Zr12Cu12P (space group F-43m), no spin | r²SCAN | density: 7.41 g/cm³ | cohesive energy: 4.93 eV/atom | states at Fermi level: 1.074 per eV per atom